First-principles data

compound, case, method, remark, Gibbs energy of the product complex relative to the separated reactants (25 °C) [kJ/mol]
aqueous Si-Ge scission with NH₂O⁻ as the etching species (Si(GeH₃)(OH)₂-GeH₃ cluster for SiGe), "explicit solvation by 3 further H2O, 1 mol dm⁻³ etchant, by an associative mechanism", ωB97M-V/C-PCM//B3LYP-D4, this method missed its lab check, -104.0
zirconium silicate model compound Si(OH)₃-OZr(OH)₃ undergoing Si–O cleavage by HF₂⁻ in aqueous medium, "explicit solvation by 3 further H2O, 1 mol dm⁻³ etchant, by an associative mechanism", r2SCAN-D4/SMD//B3LYP-D4, "this method missed its lab check; includes the metal's uptake of water; the metal may hold too few waters; forms with a further bridge, which can be much lower, were left out", -48.6
Si–N bond cleavage by H₃PO₄ together with H₃O⁺ in the silicon nitride cluster model Si(NH₂)₃-NHSiH₃ in aqueous solution, "with 3 extra water molecules treated explicitly, 1 mol L⁻¹ preassembled etchant, via an associative pathway", LC-ωPBE-D3(BJ)/SMD//B3LYP-D4, this method missed its lab check, -139.1
aqueous In-N scission with HF₂⁻ as the etching species (In(OH)F(H₂O)-NHIn(OH)₂(H₂O) cluster for InN), "explicit solvation by 3 further H2O, 1 mol dm⁻³ etchant, mechanism in which the metal first coordinates the new ligand", ωB97M-V/C-PCM//B3LYP-D4, "this method missed its lab check; includes the metal's uptake of water; the metal may hold too few waters; forms with a further bridge, which can be much lower, were left out", -66.5
aqueous hydrolysis of the Si-O bond of Si(OSiH₃)₂(NH₂)-OSiH₃ (SiON cluster model) assisted by H₃PO₄, "explicit solvation by 3 further H2O, 1 mol dm⁻³ etchant, by an associative mechanism", PBE0-D3(BJ)/SMD//B3LYP-D4, this method missed its lab check, 2.2
Si–Si bond scission by OH⁻ in water for the silicon model cluster SiH₂(OH)–SiH₂F, "explicit solvation by 3 further H2O, 1 mol dm⁻³ etchant, by an associative mechanism", DLPNO-CCSD(T)/CBS//B3LYP-D4 plus ωB97M-V/SMD solvation, this method missed its lab check, -103.2
aqueous cleavage of the B-O bond of B(OH)2-OSi(OH)3 (a cluster model of borosilicate glass) by water (helped by H2PO4⁻), "explicit solvation by 3 further H2O, 1 mol dm⁻³ etchant, by an associative mechanism", ωB97M-V/C-PCM//B3LYP-D4, this method missed its lab check, -0.9
the aqueous cleavage of the Si-O bond of Si(OSiH3)(OH)F-OSiH3 (a cluster model of SiO2) by water, "3 further explicit waters, in pure water, associative path", LC-ωPBE-D3(BJ)/SMD//B3LYP-D4, this method missed its lab check, 20.9
water-induced Si–C bond rupture in a low-κ organosilicate modeled as a SiF₃-CH₃ cluster in aqueous solution, "associative mechanism, in pure water, 4 extra water molecules treated explicitly", r2SCAN-D4/SMD//B3LYP-D4, this method missed its lab check, -70.2
the aqueous cleavage of the Y-O bond of Y(OH)2(H2O)-OSi(OH)3 (a cluster model of a silicate of Y) by HF, "3 further explicit waters, etchant at 1 mol/L, a path on which the metal first binds the new group", ωB97M-V/SMD//B3LYP-D4, "this method missed its lab check; includes the metal's uptake of water; the metal may hold too few waters; forms with a further bridge, which can be much lower, were left out", -81.7
HCl-induced splitting of GeCl₃-OGeH₃ (GeO₂ model cluster) at its Ge–O bond under aqueous conditions, "with 3 extra water molecules treated explicitly, 1 mol L⁻¹ preassembled etchant, via an associative pathway", ωB97M-V/SMD//B3LYP-D4, this method missed its lab check, 29.5
H₃O⁺-mediated Si–N hydrolysis in the SiN_x cluster model Si(NH₂)₂F-NHSiH₃ in aqueous acid, "no further explicit waters, etchant at 1 mol/L, associative path", r2SCAN-D4/SMD//B3LYP-D4, "this method missed its lab check; with so few waters the separated reactants lie too high, so the etchant seems too reactive", -97.2
the aqueous cleavage of the Si-O bond of Si(OH)3-OCH3 (a cluster model of deposited SiO2) by HF, "3 further explicit waters, etchant at 1 mol/L, associative path", ωB97M-V/SMD//B3LYP-D4, this method missed its lab check, -3.7
aqueous cleavage of the Si-O bond of Si(CH2SiH3)(OH)2-OSiH3 (a cluster model of a low-k film or a silane's monolayer) by HF2⁻, "explicit solvation by 3 further H2O, 1 mol dm⁻³ etchant, by an associative mechanism", ωB97M-V/C-PCM//B3LYP-D4, this method missed its lab check, 15.8
aqueous Ti-O scission with HF₂⁻ as the etching species (Ti(OH)₂F-OTi(OH)₃ cluster for TiO₂), "explicit solvation by 3 further H2O, 1 mol dm⁻³ etchant, mechanism in which the metal first coordinates the new ligand", r2SCAN-D4/SMD//B3LYP-D4, "this method missed its lab check; includes the metal's uptake of water; the metal may hold too few waters; forms with a further bridge, which can be much lower, were left out", -52.7
reaction in water of the HF₂⁻ anion with the silicon nitride model compound Si(NH₂)(OH)₂-NHSiH₃ to break the Si–N bond, "explicit solvation by 3 further H2O, 1 mol dm⁻³ etchant, by an associative mechanism", ωB97M-V/C-PCM//B3LYP-D4, this method missed its lab check, -40.2